Formula, Case, Method, Remark, Result
reaction CCCCC* → CCC* + C2* on Si-terminated PtSi(011) (axes b < a < c), -, RPBE//rev-vdW-DF2, a much lower path may exist, Ea from the adsorbed reactant 2.99 eV
decomposition of adsorbed CH3C to adsorbed CH3 and adsorbed atomic carbon on the Ru(0001) surface, -, optB88-vdW//rev-vdW-DF2, "the same calculation in rev-vdW-DF2 missed its lab check; a stray imaginary mode, so a lower structure may lie near", Ea from the adsorbed reactant 1.48 eV
reaction Si(CH3)3(N(C(CH3)(NCH3))(CH3))* → Me-amd* + Si(CH3)3* on Ir(111), "Me-amd: N,N'-dimethylacetamidinate", rev-vdW-DF2, this method missed its lab check, Ea from the adsorbed reactant 0.84 eV; apparent activation energy relative to the gas-phase reactant -1.13 eV
the reaction Si3H8* → SiH3SiH2* + SiH3* on Mo/Si-terminated tetragonal MoSi2(110), -, optB88-vdW//rev-vdW-DF2, the same calculation in rev-vdW-DF2 missed its lab check; an adsorbate has partly split; it probably has a faster way to split, Ea from the adsorbed reactant 0.07 eV
reaction Si(CH3)2(N(CH3)2)* → N(CH3)2* + Si(CH3)2* on Mo(110), -, rev-vdW-DF2, this method missed its lab check, Ea from the adsorbed reactant 0.71 eV
reaction AlH(CH3)2Cl* → AlH(CH3)Cl* + CH3* on Al-terminated γ-TiAl(110), -, optB88-vdW//rev-vdW-DF2, "the same calculation in rev-vdW-DF2 missed its lab check; a bond is so stretched that an adsorbate may be little more than its pieces; a lower path, on which other bonds change too, may exist; further bonds break past the saddle", Ea from the adsorbed reactant 0.25 eV
the reaction TaNBr3* → TaBr3* + N* on N-terminated ε-TaN(10-11), -, r2SCAN+rVV10//rev-vdW-DF2, "the same calculation in rev-vdW-DF2 missed its lab check; the saddle has no imaginary mode on a rigid slab; the barrier may be too low, as DFT didn't follow the whole path", Ea from the adsorbed reactant 1.85 eV
elementary step CHCHCHCHC* + * → CHCHCCHC* + H* on Co(0001), -, rev-vdW-DF2, this method missed its lab check, Ea from the adsorbed reactant 0.57 eV
reaction Al(acac)(CH3)2* → Al(acac)(CH3)* + CH3* on Al-terminated θ-CuAl2(001), acac: acetylacetonate, RPBE//rev-vdW-DF2, -, Ea from the adsorbed reactant 0.63 eV; apparent activation energy relative to the gas-phase reactant 0.39 eV
the reaction SiHF2* → SiF2* + H* on Si-terminated CoSi2(111), -, RPBE//rev-vdW-DF2, -, Ea from the adsorbed reactant 0.34 eV
Co(CO)3(NO)* → Co(CO)2(NO)* + CO* on Al/Co-terminated CoAl(110), -, optB88-vdW//rev-vdW-DF2, the same calculation in rev-vdW-DF2 missed its lab check, Ea from the adsorbed reactant 0.22 eV; apparent activation energy relative to the gas-phase reactant -2.65 eV
the reaction CH3CHI* → CH3CH* + I* on Cu(111), -, RPBE//rev-vdW-DF2, -, Ea from the adsorbed reactant 0.15 eV
reaction Rh(CH3C(O)CHC(CH2)O)(acac)* → Rh(acac)* + CH3C(O)CHC(CH2)O* on Si-terminated MnP-type RhSi(011) (axes b < a < c), acac: acetylacetonate, rev-vdW-DF2, this method missed its lab check; the surface itself rearranges; the saddle is mainly another motion than the bond's breaking, Ea from the adsorbed reactant 0.14 eV
reaction Mo(N(CH3)2)4(NH)* → Mo(N(CH3)2)4* + NH* on Mo/N-terminated β-Mo2N(001), -, optB88-vdW//rev-vdW-DF2, the same calculation in rev-vdW-DF2 missed its lab check, Ea from the adsorbed reactant 1.16 eV
dissociation of adsorbed Ti(CH2)Cl3 into adsorbed TiCl3 and CH2 on the Al-terminated Al3Ti(110) surface, -, r2SCAN+rVV10//rev-vdW-DF2, the same calculation in rev-vdW-DF2 missed its lab check, Ea from the adsorbed reactant 0.76 eV
the reaction CHNH* → CNH* + H* on Si-terminated Mo5Si3(110), -, RPBE//rev-vdW-DF2, "the barrier may be too low, as DFT didn't follow the whole path; a much lower path may exist", Ea from the adsorbed reactant 1.04 eV